First-principles data

formula  space group  system  functional  atomic volume [Å^3/atom]
Tl$_{2}$VF$_{4}$  I4/mmm, no. 139  +2.4% biaxial strain parallel to (001)  HISS  18
HfSSe  P3m1, no. 156  -1.6% biaxial strain parallel to (0001)  PET-OMat-S+D3(BJ) (machine-learned potential)  22
BAlIn$_{2}$N$_{3}$P  Amm2, no. 38  -  r²SCAN+rVV10  13
SnCdAg$_{2}$STe$_{3}$  Cm, no. 8  -  PET-OMat-S (machine-learned potential)  32